{"formula": "hexagonal AlSnTi6", "sg": "P-6m2", "case": "1/1 SL", "xc": "r2SCAN+SOC", "near-Fermi-level density of states (DOS, window half-width ≈ 0.4 eV) [states/eV per atom]": 0.980}